{"formula": "atomic O on Ru(10-11)", "xc": "rev-vdW-DF2", "minimum adsorbate–surface O–Ru distance [Å]": 2.01}
{"formula": "BuOH adsorbed on bare RuO2(110)", "case": "adsorbed without dissociation, 0.85/nm²", "xc": "vdW-DF2", "shortest O-Ru bond length between adsorbate and surface [Å]": 2.22}